First-principles data

compound & case & functional & Sb-Si distance (center to ligand) [Å] & Si-Sb-Si angle [degrees] \\
\hline
gaseous Sb(SiH3)3⁺ & doublet, cation of: tris(silyl)antimony & ωB97X-D3(BJ) & 2.539 & 116 \\
gaseous Sb(SiMe3)2 & name: bis(trimethylsilyl)antimony & ωB97X-D3(BJ) & 2.534 & 96 \\